We ran PBEsol ΔSCF on r2SCAN+rVV10 geometries on a surface O atom (bonded to 2 Si; 2.2 Å below the surface's top heavy atom; one of 14 alike) of bare α-quartz SiO2(0001), closed by siloxane bridges (remark: its lab check passed, but had no case like this) and found that its O 1s CEBE (vs. vacuum, calibrated to one measured line) is 538.21 eV.